Computed values

bare (0001)-oriented cobalt surface, surface Co atom (bonded to 9 Co, and to C of the adsorbate; 0.1 Å above the adsorbate-free surface's top heavy atom; one of 2 alike) beside the adsorbed product of the step OMe* → O* + CH3* (earlier: OMe is adsorbed alone), adsorbate coverage of 1.19 per nm² / r2SCAN+rVV10 (remark: the product may have lower forms) / minimum bond distance r_min(Co–Co): 2.41 angstrom / Co-Co bond length (max): 2.50 angstrom / Co(surface)-C(adsorbate) bond distance: 2.14 angstrom